BaP15 (space group P-1), at 300 K by r2SCAN+rVV10 (remark: metallic, and in good metals electrons carry most of the heat; the lattice part leaves out scattering by electrons, so may be too high) => lattice thermal conductivity 3.1 W/(m K), isotope-pure lattice thermal conductivity (LTC) 3.1 W/(m K), phonon thermal conductivity for a grain size of 100 nm 2.2 W/(m K), lattice heat diffusivity 1.9 mm²/s, volumetric heat capacity at constant volume 1.60 MJ/(m³ K), specific-heat-weighted anharmonic phonon linewidth in percent of frequency 1.3
MnCuAg2O4 (space group P2/m, monoclinic), at T = 600 K by r2SCAN+U => lattice thermal conductivity 5.7 W/(m K), isotope-pure lattice thermal conductivity (LTC) 5.8 W/(m K), phonon thermal conductivity for a grain size of 100 nm 4.8 W/(m K), lattice heat diffusivity 1.8 mm²/s, volumetric heat capacity at constant volume 3.24 MJ/(m³ K), specific-heat-weighted anharmonic phonon linewidth in percent of frequency 3.6
MnLaO4 (space group P2_1/c, monoclinic), at T = 300 K by r2SCAN+U => ω at 50% κph accumulation 52 cm-1, ω at 90% κph accumulation 185 cm-1
Cd2HgS3 (space group Cc, monoclinic) by r2SCAN+rVV10 => mean on-site interatomic force constant (IFC) for Hg 70 N/m, mean on-site interatomic force constant (IFC) for Cd 97 N/m, mean on-site interatomic force constant (IFC) for S 124 N/m
GaPOSe3 (space group P1) by DFT-r2SCAN => high-frequency dielectric constant 5.29, ionic contribution to the dielectric constant 2.74, refractive index n 2.30, optical anisotropy Δn 0.322, sub-bandgap reflectance 0.155, optical polarizability 20.5 Å³ per formula unit
HgAg2SiTeS3 (space group Cm, monoclinic) by HSE06 + spin-orbit coupling => intrinsic conductivity normalised by the scattering time τ along the axis of highest σ at 600 K 0.00015 ×10¹⁸ per Ω m s, intrinsic conductivity normalised by the scattering time τ along the axis of highest σ at 900 K 0.0097 ×10¹⁸ per Ω m s, intrinsic conductivity per relaxation time σ/τ at 600 K along the second most conductive axis 0.00012 ×10¹⁸ per Ω m s, intrinsic conductivity per relaxation time σ/τ at 900 K along the second most conductive axis 0.0076 ×10¹⁸ per Ω m s, relaxation-time-normalized conductivity at 600 K (undoped, third-highest principal value) 9.7e-05 ×10¹⁸ per Ω m s, relaxation-time-normalized conductivity at 900 K (undoped, third-highest principal value) 0.0057 ×10¹⁸ per Ω m s
CrVO4-type InPO4 by DFT-r2SCAN => εs 9
Fe5B3 (space group I4/mcm, tetragonal) by DFT-r2SCAN => mean linear expansion coefficient α at 100 K 2.6 10⁻⁶/K, mean linear expansion coefficient α at 200 K 6.0 10⁻⁶/K, mean linear expansion coefficient α at 300 K 7.6 10⁻⁶/K, mean linear expansion coefficient α at 400 K 8.3 10⁻⁶/K, mean linear expansion coefficient α at 500 K 8.7 10⁻⁶/K, mean linear expansion coefficient α at 700 K 9.1 10⁻⁶/K
Bi2LuO4I (space group P4/mmm, tetragonal), free holes by HSE06 + spin-orbit coupling => largest ratio of power factor to scattering time at 300 K 18 ×10¹⁰ W/(m K² s), largest ratio of power factor to scattering time at 600 K 34 ×10¹⁰ W/(m K² s), largest ratio of power factor to scattering time at 900 K 50 ×10¹⁰ W/(m K² s)
SnAs2Te4 (space group R-3m, rhombohedral) by r2SCAN and r2SCAN+rVV10 (remark: has imaginary modes) => high-frequency dielectric constant 60.7, refractive index n 7.79, optical anisotropy Δn 1.616, sub-bandgap reflectance 0.597, optical polarizability 46.3 Å³ per formula unit, highest LO frequency of the IR-active modes 181 cm-1
CaGa2O4 (space group Pna21) by DFT-r2SCAN => electron Fröhlich coupling constant 2.24, electron polaron binding energy 122 meV, polaron effective mass m*p (electron) 0.58 m₀, average LO phonon energy 53 meV
Ag2VO6As (space group P-1, triclinic) by r2SCAN + spin-orbit coupling (remark: The undoped crystal's own electrons and holes change the coefficient by 10 μV/K or more up to 10¹⁸ per cm³ at 900 K, and the second set's often at heavier doping and lower temperature too. Those values hang on the gap, and on giving electrons and holes the same relaxation time. r2SCAN usually makes a gap too narrow. HSE06 gives these bands a gap of 2.88 eV; The holes are so heavy that they may hop rather than move in bands, which the calculation assumes) => intrinsic conductivity normalised by the scattering time τ along the axis of highest σ at 900 K 0.0011 ×10¹⁸ per Ω m s, intrinsic conductivity per relaxation time σ/τ at 900 K along the second most conductive axis 0.00023 ×10¹⁸ per Ω m s, relaxation-time-normalized conductivity at 900 K (undoped, third-highest principal value) 0.00018 ×10¹⁸ per Ω m s